TaIrRhZn in I-4m2, neutral tantalum vacancy defect, calculated in a cell of 32 atoms by HISS => electronic density of states near the Fermi level (within about 0.4 eV) 0.304 states/eV per atom
Ba3SnN in P63/mmc, neutral Sn vacancy, 30-atom cell by r2SCAN => electronic density of states near the Fermi level (within about 0.4 eV) 0.681 states/eV per atom
Ca2Au3Ga4Al in P-4m2 by r2SCAN+rVV10 => electronic density of states near the Fermi level (within about 0.4 eV) 0.389 states/eV per atom
HfZrNb2N4 in C2/m, F substituting for N (next to 2 Hf, 3 Nb and 1 Zr), 12.5% F by TASK => electronic density of states near the Fermi level (within about 0.4 eV) 0.282 states/eV per atom
Ba4HfSnRu2O12 in R-3m by r2SCAN => electronic density of states near the Fermi level (within about 0.4 eV) 0.180 states/eV per atom, electron spin polarization in an energy window around EF -96.45 %, maximum spin magnetic moment on a single atom 1.447 Bohr magnetons, alloy formation enthalpy from the R-3m parent compounds Ba4HfRu3O12 and Ba4HfSn3O12 43.02 meV/atom
Mg3Pt12Au in P4/mmm, zinc at the magnesium position (site 1 of 2), 1/6 substitution by r2SCAN => electronic density of states near the Fermi level (within about 0.4 eV) 0.766 states/eV per atom
Ca2Au3InGa4 in P-4m2, aluminum at the indium position, 1/4 substitution by HSE06 (remark: doubtful) => electronic density of states near the Fermi level (within about 0.4 eV) 0.324 states/eV per atom
Ni3In in P63/mmc, silver at the nickel position, Ag doping level: 16.7% by r2SCAN (remark: doubtful) => electronic density of states near the Fermi level (within about 0.4 eV) 0.861 states/eV per atom, electron spin polarization in an energy window around EF -16.64 %, M_tot per cell 0.446 Bohr magnetons
V2TaMoS8 in Pmm2, iodine at the sulfur position (site 4 of 4), 1/16 substitution by r2SCAN+D3(BJ) => electronic density of states near the Fermi level (within about 0.4 eV) 0.340 states/eV per atom, electron spin polarization in an energy window around EF -12.92 %, M_tot per cell 3.018 Bohr magnetons, maximum spin magnetic moment on a single atom 1.027 Bohr magnetons
La2PdSb2 in P63mc by r2SCAN (remark: doubtful) => electronic density of states near the Fermi level (within about 0.4 eV) 0.183 states/eV per atom
bcc Cr by OFR2 => electronic density of states near the Fermi level (within about 0.4 eV) 0.725 states/eV per atom
CaTi2O4 in Cmcm, platinum at the calcium position, 1/6 substitution by r2SCAN+SOC => electronic density of states near the Fermi level (within about 0.4 eV) 0.380 states/eV per atom